DFT results

intermetallic Ni3Co (P6_3/mmc); GGA-PBEsol; bulk modulus: 234 GPa
AgCuIn2Te4 (I-42m); GGA-PBEsol; energy of formation: -0.22 eV per atom
(001)-oriented HfCs2Cl4Br2 surface (C2/m), 12.2 Å film; r²SCAN; surface energy: 0.06 J/m²
intermetallic Mg6GaSn (P4/mmm), germanium substituting for tin (GeSn), 1 in 8; GGA-PBEsol; substitution energy: 0.26 eV
vanadium tungsten germanide (VWGe4) (P4/mmm), (110) face, 4.6 Å film; r²SCAN (remark: doubtful); density of states within about 0.2 eV of the Fermi level: 0.745 states/eV per atom
calcium platinum phosphide (CaPtP) (P-6m2), (11-20) face, 4.0 Å film; v2-sregTM; work function: 3.99 eV
Bi3Ra2SbO12 (C2); r²SCAN; volume: 17.8 Å³ per atom
titanium tin carbide (Ti3SnC) (C2/m), tantalum substituting for titanium (TaTi) (site 2 of 2), 1 in 18; r²SCAN; lattice constant a: 8.344 Å; lattice constant b: 8.359 Å; lattice constant c: 4.365 Å; mean distance from the doped site to its 2 nearest neighbours: 2.150 Å; change in volume per atom: 0.517 %
intermetallic La3Cu (Imm2); HSE06 (remark: doubtful: it includes the strain energy of another functional's geometry); energy of formation: -0.03 eV per atom
barium strontium oxide (BaSr2O3) (Immm); HSE06 (remark: doubtful); hole mass (harmonic mean over directions): 0.899 m_e
rubidium lithium chloride (RbLiCl2) (P4/nmm); WC; energy of formation: -1.93 eV per atom
intermetallic SrAgAl6 (P4/mmm); HSE12s; volume: 20.8 Å³ per atom
MoPt (Pmma), (110) surface, 5.8 Å film; r²SCAN; surface energy: 2.89 J/m²
intermetallic BaAg3In4 (P4/mmm), cesium substituting for barium (CsBa), 1 in 4; HSE06; substitution energy: 1.84 eV
In3Ga3PSb5 (Cm); HSE06; lattice constant a: 14.58 Å; lattice constant b: 4.407 Å; lattice constant c: 12.47 Å; β of the conventional cell: 115.1 °
Y3GeTe2 (Immm), neutral yttrium-site vacancy (VY) (site 1 of 2), 30-atom cell, from the pure elements; SOGGA (remark: doubtful: it includes the strain energy of another functional's geometry); defect formation energy: 2.91 eV
SrPd6Sb4 (P-6m2), neutral Pd vacancy (11-fold site), 33-atom cell; HSE06; density of states within about 0.4 eV of the Fermi level: 0.361 states/eV per atom
MgScCu2 (P63/mmc); r2SCAN+rVV10; density of states within about 0.2 eV of the Fermi level: 0.668 states/eV per atom
A15 V3Pt (Pm-3n), Fe substituting for Pt, 1 in 8; HSE06; density of states within about 0.4 eV of the Fermi level: 0.751 states/eV per atom
scandium silver telluride (ScAgTe2) (P-42_1m), (001) face, 13.7 Å film; mBEEF (remark: doubtful: it includes the strain energy of another functional's geometry); surface energy: 0.26 J/m²
(010)-oriented intermetallic Ag5Cu4 surface (Fmm2), 11.8 Å film; r2SCAN+SOC; work function: 4.27 eV
yttrium silver sulfide (YAgS2) (C2/m), (001) face, 12.2 Å film; r2SCAN+D3(BJ)-ATM+SOC (remark: doubtful: it includes the strain energy of another functional's geometry); surface energy: 1.21 J/m²
ZnAl (P4/mmm), (110) surface, 11.9 Å film; LDA (remark: doubtful: it includes the strain energy of another functional's geometry); surface energy: 1.12 J/m²
gold germanide (Au8Ge) (I4/mmm); r2SCAN+SOC; density of states within about 0.4 eV of the Fermi level: 0.336 states/eV per atom
orthorhombic lanthanum gallate (Pnma), cadmium substituting for gallium (CdGa), 1 in 8; r²SCAN; calculated widest gap near the Fermi level: 3.914 eV; calculated gap between filled and empty levels: 0.000 eV [lab value: undoped LaGaO3 (orthorhombic perovskite, Pnma): band gap 4.4 eV]
Cu4Ge2SeS5 (P1); HSE06 (remark: doubtful); hole mass (harmonic mean over directions): 0.382 m_e
Ir2Co3 (I4/mmm); GGA-PBEsol; energy of formation: 0.07 eV per atom
MgMoN2 (P63/mmc); GW (G0W0@r2SCAN); calculated band gap: 1.29 eV
intermetallic NiAgCu3 (Cm); mBEEF; density of states within about 0.4 eV of the Fermi level: 0.488 states/eV per atom; spin polarisation near the Fermi level: -34.38 %; largest spin moment on one atom: 0.548 μB
zirconium tetrafluoride, two-dimensional crystal; HSEsol; electron affinity: 3.65 eV
WSTe (Pm); r2SCAN+D3(BJ); hole mass (harmonic mean over directions): 1.317 m_e
intermetallic HfZrSn (P-62m); PET-OMat-S (machine-learned potential); lowest optical phonon at the zone centre (negative if imaginary): 55.34 cm⁻¹